DFT results

DFT-r2SCAN predicts that HgPu2O2 [I4/mmm] has an average Bader volume per Hg atom of 34.1 Å^3, an average Bader volume per Pu atom of 20.4 Å^3 and an average Bader volume per O atom of 12.4 Å^3.

r²SCAN+U gives CsMgPuF6 [Imma] a Cs 5p PDOS per atom integrated over occupied states of 5.9, a band center ε_5p − E_VBM of occupied Cs states of -7.69 eV, a Pu 6d PDOS per atom integrated over occupied states of 0.9, a band center ε_6d − E_VBM of occupied Pu states of -5.72 eV, a Pu 5f PDOS per atom integrated over occupied states of 5.2 and a band center ε_5f − E_VBM of occupied Pu states of -0.43 eV.

DFT-r2SCAN predicts that La2ZrAg [P4/mmm] has a lanthanum 5d density of states at the Fermi energy per eV per lanthanum atom of 1.01, a lanthanum 4f density of states at the Fermi energy per eV per lanthanum atom of 0.092, a zirconium 4d density of states at the Fermi energy per eV per zirconium atom of 0.91 and a silver 4d density of states at the Fermi energy per eV per silver atom of 0.056.

DFT-r2SCAN predicts that YbTh(PO4)2 [C2] has an Yb 5d PDOS per atom integrated over occupied states of 0.7, a band center ε_5d − E_VBM of occupied Yb states of -8.00 eV, an Yb 4f PDOS per atom integrated over occupied states of 13.9, a band center ε_4f − E_VBM of occupied Yb states of -0.12 eV, a Th 6d PDOS per atom integrated over occupied states of 1.2 and a band center ε_6d − E_VBM of occupied Th states of -8.81 eV.